At the rVV10 level, Hf2SnPtSe8 (space group P2/m) (+2.4% uniaxial strain along [100], other dimensions held) (remark: without LO-TO splitting) shows a maximum zone-center phonon frequency (no LO-TO splitting) of 212 cm-1.

At the PBEsol level, tetragonal AgLa2Y (space group #119) (remark: doubtful: the average over energy may be far from the value at the Fermi level itself, and can even change the other way) shows a density of states within about 0.2 eV of the Fermi energy of 1.469 states/eV per atom.

According to PBEsol, tetragonal Al4NAs2Bi (space group #82) (remark: without LO-TO splitting) has a maximum zone-center phonon frequency (no LO-TO splitting) of 544 cm-1.

At the SevenNet-0 (machine-learned potential) level, orthorhombic Eu4SSe2Te (space group #65) shows a compression modulus of 39 GPa.